{"compound": "Hf2S", "space_group": "P6_3/mmc", "method": "PET-OMAD-S (machine-learned potential)", "remark": "without LO-TO splitting", "top zone-centre optical mode [cm⁻¹]": 319}
{"compound": "Pb7S5Se2", "space_group": "R-3m", "method": "r2SCAN meta-GGA", "remark": "without LO-TO splitting", "top zone-centre optical mode [cm⁻¹]": 232}
{"compound": "InGaAsSb", "space_group": "P3m1", "method": "DFT (PBEsol)", "remark": "without LO-TO splitting", "top zone-centre optical mode [cm⁻¹]": 250}
{"compound": "SnHgAgCuS4", "space_group": "I-4", "system": "biaxial ε_∥ = +0.75%, (001) plane", "method": "r2SCAN meta-GGA", "remark": "without LO-TO splitting", "top zone-centre optical mode [cm⁻¹]": 331}
{"compound": "Cu2Zr2GeSiP2", "space_group": "P-4m2", "method": "DFT (PBEsol)", "remark": "without LO-TO splitting", "top zone-centre optical mode [cm⁻¹]": 330}
{"compound": "Li2CrOBr5", "space_group": "Cm", "method": "r2SCAN meta-GGA", "remark": "without LO-TO splitting", "top zone-centre optical mode [cm⁻¹]": 1083}
{"compound": "SnPt3Te8", "space_group": "C2/m", "method": "rVV10", "remark": "without LO-TO splitting", "top zone-centre optical mode [cm⁻¹]": 154}
{"compound": "W5TaTi2", "space_group": "C2/m", "method": "PET-OMAD-S (machine-learned potential)", "remark": "without LO-TO splitting", "top zone-centre optical mode [cm⁻¹]": 291}
{"compound": "L21 SnPd2Hf", "system": "biaxial ε_∥ = -1.6%, (001) plane", "method": "r2SCAN meta-GGA", "remark": "without LO-TO splitting", "top zone-centre optical mode [cm⁻¹]": 148}
{"compound": "MgO2", "space_group": "Pa-3", "system": "biaxial ε_∥ = -4.5%, (001) plane", "method": "GAM", "remark": "without LO-TO splitting", "top zone-centre optical mode [cm⁻¹]": 892}
{"compound": "CsKZrF6", "space_group": "P312", "system": "-4.5% biaxial strain in the (10-10) plane, other dimensions held", "method": "r2SCAN meta-GGA", "remark": "without LO-TO splitting", "top zone-centre optical mode [cm⁻¹]": 580}
{"compound": "InCsI2", "space_group": "C2/c", "method": "r2SCAN meta-GGA", "remark": "without LO-TO splitting", "top zone-centre optical mode [cm⁻¹]": 84}